* dissociation of adsorbed cyclo[C(CHC)CHCHCHCH] into cyclo[C(CC)CHCHCHCH]* and H* on Al/Ru-terminated RuAl(110): r2SCAN+rVV10//rev-vdW-DF2 (remark: not checked against measurements; the slab's lower magnetic state isn't used) reaction energy (each species adsorbed separately) -0.11 eV
* Al2SbAs (No. 115), Zr_Al, an ordered alloy: HSE (remark: this method missed its lab check on levels) emission width at 300 K (hole capture at charge 0) 0.22 eV
* Ga3AlP4 (P-43m), Nb on Ga's site, an ordered alloy: r²SCAN (remark: the spin is unsure) unpaired electrons (charge +2) 0.0, unpaired electrons (charge +1) 1, unpaired electrons (charge 0) 2, local moment on the Nb atom (charge +1, in its PAW sphere) 0.68 μB, local moment on the Nb atom (charge 0, in its PAW sphere) 1.27 μB
* zinc-blende GaAs (F-43m), Zn on Ga's site next to a vacancy of Ga, net spin 2 μB at charge 0 and 1 μB at charge -1: r²SCAN (remark: the same atoms are lower as another defect; it has rearranged away from the named sites; the spin is unsure; such energies were too low in their lab check) vertical emission energy if radiative (electron capture at charge 0) 0.12 eV, vertical photoionization energy (hole release from charge 0) 0.84 eV
* Al3Pd2 (No. 164), D513 structure, in shear on (10-11) along [-12-10], other stresses relaxed: r²SCAN (remark: the indices depend on the axes' setting, which may be turned 180° about c from the usual one; past the first instability in r2SCAN) true shear stress (at 24.5% shear strain) 14.1 GPa, true shear stress (at 25.7% shear strain) 14.1 GPa, true shear stress (at 28% shear strain) 13.9 GPa, true shear stress (at 31.5% shear strain) 13.8 GPa
* Mo (Im-3m), cleavage on the (210) plane, with a stepped cut in a cell of 3.15 × 14.09 Å: r²SCAN (remark: not checked against measurements; r2SCAN probably overstates the clean faces' magnetism) relaxed work of separation (both faces together, for the lowest structure found in r2SCAN) 6.67 J/m²
* niobium(III) nitride (No. 187), Ga_N, rich limits set by the pure elements or spontaneous vacancies, ignoring other compounds: RPBE on r2SCAN geometries (remark: not checked against measurements) solution energy (Nb-rich, Ga from bulk Ga) 5.12 eV, solution energy (N-rich, Ga from bulk Ga) 7.03 eV
* gaseous SnMe2F2, name: difluorodimethyltin: G0W0@ωB97X-D3(BJ)//ωB97X-D3(BJ) (remark: not checked against measurements) binding energy of occupied level 2 (counted from the highest, with levels of like energy grouped) 12.8 eV, binding energy of occupied level 3 (counted from the highest, with levels of like energy grouped) 13.8 eV, binding energy of occupied level 4 (counted from the highest, with levels of like energy grouped) 14.3 eV, binding energy of occupied level 5 (counted from the highest, with levels of like energy grouped) 14.5 eV, binding energy of occupied level 6 (counted from the highest, with levels of like energy grouped) 15.2 eV, binding energy of occupied level 7 (counted from the highest, with levels of like energy grouped) 15.5 eV